Within r2SCAN, a (0 1 0)-oriented surface of Na3Sr2CaSb2Bi (space group Amm2, no. 38) (thickness t = 13.9 Å) is found to have an electron affinity (EA) of 2.0 eV.
Within revTPSS, a (1 1 0)-oriented surface of AgBO2 (space group I-42d, no. 122) (thickness t = 4.9 Å) is found to have an electron affinity (EA) of 3.7 eV.
Within r2SCAN+D3(BJ), the (100) surface of Ca2MoN3 (space group P-1) (9.8 Å film) is found to have an electron affinity (EA) of 1.7 eV.
Within PBEsol+U, a (11-20) slab of V3PO7 (slab thickness of about 8 Å, indexed in the ordered cell, V atoms nearest the surface replaced with Mn) is found to have an electron affinity (EA) of 3.7 eV.
A (1 1 0)-oriented surface of Rb2PdF3Br (space group Amm2, no. 38) (thickness t = 7.2 Å) was studied in HSE06 (remark: doubtful: the cells may differ in a second way, such as a distortion that only some of them made, so their differences needn't come from the stated change), where its electron affinity (EA) equals 2.4 eV.
Within vdW-DF-cx, a (010) slab of Sr2Zn3O5 (slab thickness of about 8 Å, indexed in the ordered cell, Zn atoms nearest the surface replaced with Cd) is found to have an electron affinity (EA) of 2.9 eV.
A (1 1 0)-oriented surface of HgZnSSe (space group P2221, no. 17) (thickness t = 4.1 Å) was studied in r2SCAN, where its electron affinity (EA) equals 3.8 eV.
Within r2SCAN+D4, a (1 1 0)-oriented surface of CuBi3O6 (space group P2/m, no. 10) (thickness t = 6.3 Å) is found to have an electron affinity (EA) of 4.3 eV.